First-principles data

| Formula | Case | Functional | Remark | Thermodynamic charge-state transition energy (+6/+2) measured from the valence band top of amorphous In$_2$O$_3$ [eV] |
|---|---|---|---|---|
| an O vacancy with 2 N in place of 2 O beside it near the interface of amorphous HfO2 on amorphous In2O3 | 2.0 Å into the amorphous HfO2 from interface 1 | DFT-HSE06 | one site in one model; the defect moves or rebonds away from this site; a nearby site is lower; a lower state of another sort isn't counted; an unsure charge correction; this method missed its lab check | 1.96 |